Simulation summary

RPBE run on PrCo2Al (space group Pmma), (001) surface finished: RPBE-calculated hydrogen adsorption energy ΔE_H* = -0.46 eV, RPBE-calculated nitrogen adsorption energy ΔE_N* = -0.67 eV, ΔE_H* − ΔE_N* (RPBE) = 0.21 eV
r2SCAN, against HSE06's band edges run on Sc2Si2O7 (space group #92), fluorine-for-oxygen substitution (F_O) finished: donor depth below E_c = 1.21 eV, acceptor transition level relative to the valence band maximum = 5.42 eV, energy depth of the deepest F-related level = 1.21 eV
HSE run on Mg3(BO3)2 (space group #58) finished: calculated smallest direct band-gap energy E_g,dir = 7.62 eV
r²SCAN run on Ag2CuTaTe4 (space group #111), (201)-oriented surface (remark: may be polar) finished: surface formation energy = 0.48 J m⁻²
r2SCAN+rVV10 run on Mg3VS4 (space group #166) finished: atomic volume = 17.1 A^3/atom
r²SCAN run on Sc2TiO5 (space group P21/c) finished: net magnetization = 0.00 μB per atom
r2SCAN+U run on NiGeTeO6 (space group #149) finished: atomic volume = 10.6 A^3/atom
r2SCAN+rVV10 run on ScGe2Te4 (space group #166), spin-restricted finished: atomic volume = 28.6 A^3/atom
r²SCAN run on Ti2TcFe (space group #123), (311)-oriented surface finished: E_vac − E_F = 3.79 eV
DD-r2SCANH with spin-orbit coupling run on WSbAsSe2 (space group #29) finished: calculated E_gap = 0.90 eV
HSEsol run on ZrTa2O7 (space group #8) finished: net magnetization = 0.00 μB per atom
HSE run on Cs2Mg19Te20 (space group #115) finished: calculated E_gap = 2.44 eV
r2SCAN+rVV10 run on Zr2N2Po (space group P-3m1) finished: atomic volume = 17.3 A^3/atom
r²SCAN run on La4Os12Ir3As49 (space group #146) finished: ΔE_f = -0.46 eV/atom
DD-r2SCANH with spin-orbit coupling run on Sr6CaAl4O12Te (space group P4/mmm) finished: calculated E_gap = 2.45 eV
GGA-PBEsol run on Nd2NiSn (space group #63) finished: shear elastic modulus = 24 GPa, modulus of elasticity in tension = 64 GPa
r²SCAN run on Sn9Sb6OSe2 (space group Cm), (111) surface finished: surface formation energy = 0.33 J m⁻²
r2SCANh run on Mg23Cd7AuGaO32 (space group #8) finished: calculated E_gap = 2.53 eV
r²SCAN run on Fe4CoGa2 (space group R-3m), (01-18) surface finished: surface formation energy = 1.86 J m⁻²
r2SCAN+rVV10 run on InAlP2 (space group #122), neutral indium vacancy (V_In) finished: vacancy-induced change in total magnetic moment = 3 Bohr magnetons
r²SCAN run on Ti6RhGa (space group #53) finished: volumetric mass density = 5.99 g cm⁻³, signed distance to the hull of all other phases (positive above) = 10 meV/atom, E_coh = 4.96 eV/atom, electronic DOS g(E_F) = 0.82 per eV per atom
r²SCAN run on Ca2AlPCl4 (space group #164) finished: B_0 = 16 GPa
r²SCAN run on CuNiW4O11Te2 (space group #119) finished: volumetric mass density = 7.11 g cm⁻³, signed distance to the hull of all other phases (positive above) = 62 meV/atom, E_coh = 5.80 eV/atom, electronic DOS g(E_F) = 0.25 per eV per atom
r²SCAN run on CuAs (space group #194), (20-21)-oriented surface finished: surface formation energy = 0.59 J m⁻²
r2SCAN+rVV10 run on Pt2BP7F24 (space group #160), (10-11)-oriented surface finished: surface formation energy = 0.11 J m⁻²
r²SCAN run on Rb2PbTi2O6 (space group I4/mmm) finished: net magnetization = 0.00 μB per atom
r²SCAN run on PbCeGe2O8 (space group #82), (001)-oriented surface, on: anion finished: ΔE_H* (anion site) = -1.99 eV
r²SCAN run on SrBiAlTiO6 (space group #146) finished: shear elastic modulus = 81 GPa, modulus of elasticity in tension = 201 GPa
r²SCAN run on NaLa(O2)2 (space group #7) finished: atomic volume = 13.1 A^3/atom
GGA-PBEsol run on NaLaTa2O7 (space group #74), (100)-oriented surface finished: valence band maximum below the vacuum level = 6.02 eV
r²SCAN run on Tl2Ga2Se3S (space group #15) finished: ΔE_f = -0.71 eV/atom
r2SCAN+rVV10 run on chalcopyrite AgInS2 (space group I-42d) finished: net magnetization = 0.00 μB per atom